| compound | system | functional | remark | Zr 3d5/2 initial-state shift vs. Zr bound to 4 Cl in ZrCl4(g) [eV] |
|---|---|---|---|---|
| Si(100)-(2×1), with one NH2 and one H on each dimer, and every NH2 on the same side of the row | Zr atom (bonded to 4 Cl, and to 2 N of the surface) of intact adsorbed ZrCl4, coverage 0.85 per nm² | r2SCAN ΔSCF on r2SCAN+rVV10 geometries | not checked against measurements; less sure for a transition metal in a compound | -1.48 |